Computed values

Sc₅S₂(201̄) surface [C2/c] | r²SCAN+rVV10 | E_surf 1.38 J m-2